{"compound": "PdSi15O32", "space_group": "P1, no. 1", "method": "LDA", "calculated widest gap near the Fermi level [eV]": 2.551, "calculated gap between filled and empty levels [eV]": 0.342}
{"compound": "(1 0 1)-oriented RhAu4 surface", "space_group": "I4/m, no. 87", "system": "10.2 Å film", "method": "r²SCAN", "mean distance to the nearest neighbour [Å]": 2.778, "distance between the film's outermost nuclei [Å]": 9.360, "shortest distance between two atoms [Å]": 2.747}
{"compound": "Hf6MnSn2", "space_group": "P-62m, no. 189", "method": "r²SCAN", "density of states within about 0.4 eV of the Fermi level [states/eV per atom]": 0.791}
{"compound": "(1 1 0)-oriented Fe2HfF8 surface", "space_group": "I-42m, no. 121", "system": "3.5 Å film", "method": "PBEsol+U", "remark": "doubtful: the run may have ended in a false, metastable or unconverged electronic or spin state", "calculated band gap [eV]": 1.45}